Simulation summary

| Crystal | Case | Method | Remark | Quadrupole coupling C_Q of ⁷¹Ga [MHz] |
|---|---|---|---|---|
| InGaZnO4 in a low-density amorphous state at 5.24 g/cm³ | Ga atom (bonded to 4 O; 3.71 Å from the defect) at interstitial H (charge -1; as H on metal; nearest metals In at 1.7 Å, Ga at 2.7 Å, Zn at 3.0 Å, Zn at 3.3 Å and Ga at 3.5 Å) | HSE06 on r2SCAN geometries | such values missed their lab check; a learned potential made the glass; usually not the lowest form at this charge | -13.3 |